Within HISS, O vacancy with added F near the amorphous ZrO2/amorphous Al2O3 interface (0.1 Å into the amorphous Al2O3 from interface 1) (remark: one site in one model; a metastable level in HSE06; the glass itself may hold the carrier; the same calculation in HSE06 missed its lab check) is found to have a thermodynamic transition level ε(0/-1) relative to the valence band maximum of amorphous ZrO2 of 5.32 eV.